r2SCAN+rVV10 gives a zero-bias junction of FE ZrO₂(001) (Pca2_1) with N-terminated TiN(111) on both sides (8 cation planes thick, rock-salt TiN strained to fit the film, abrupt single-domain model, polarization counted from cubic fluorite, at the interface that the polarization points away from) (remark: not checked against measurements; an electrode reconstructed) a density of atomic contacts across the interface between film-side O and electrode-side Ti of 7.5 per nm², a d_min(O_film–Ti_electrode) of 1.94 angstrom, an average O–Ti contact length (O in the film, Ti in the electrode) of 1.96 angstrom, a density of atomic contacts across the interface between film-side Zr and electrode-side Ti of 10.0 per nm², a d_min(Zr_film–Ti_electrode) of 3.05 angstrom and an average Zr–Ti contact length (Zr in the film, Ti in the electrode) of 3.60 angstrom.
r2SCAN+rVV10 gives a zero-bias junction of FE HfO₂(001) (Pca2_1) with Ti-terminated TiN(111) on both sides (8 cation planes thick, rock-salt TiN strained to fit the film, abrupt single-domain model, polarization counted from cubic fluorite, with 1/2 O removed and 1/2 F added for each outermost cation at its top interface, polarized toward the top interface, at the interface that the polarization points away from) (remark: not checked against measurements) a density of atomic contacts across the interface between film-side O and electrode-side Ti of 22.9 per nm², a d_min(O_film–Ti_electrode) of 2.07 angstrom, an average O–Ti contact length (O in the film, Ti in the electrode) of 2.16 angstrom, a density of atomic contacts across the interface between film-side Hf and electrode-side Ti of 28.0 per nm², a d_min(Hf_film–Ti_electrode) of 2.91 angstrom and an average Hf–Ti contact length (Hf in the film, Ti in the electrode) of 3.45 angstrom.
r2SCAN+rVV10 gives a zero-bias junction of FE Hf₀.₅Zr₀.₅O₂(001) (Pca2_1) with Ti-terminated TiN(111) on both sides (8 cation planes thick, ordered alloy, rock-salt TiN strained to fit the film, abrupt single-domain model, polarization counted from cubic fluorite, with 1/2 O added and 1/2 H added for each outermost cation at its top interface, polarized away from the top interface, at the interface that the polarization points toward) (remark: not checked against measurements; the film became distorted at an interface; the film reconstructed here) a density of atomic contacts across the interface between film-side O and electrode-side Ti of 22.7 per nm², a d_min(O_film–Ti_electrode) of 2.08 angstrom, an average O–Ti contact length (O in the film, Ti in the electrode) of 2.19 angstrom, a density of atomic contacts across the interface between film-side Hf and electrode-side Ti of 12.6 per nm², a d_min(Hf_film–Ti_electrode) of 2.87 angstrom and an average Hf–Ti contact length (Hf in the film, Ti in the electrode) of 3.27 angstrom.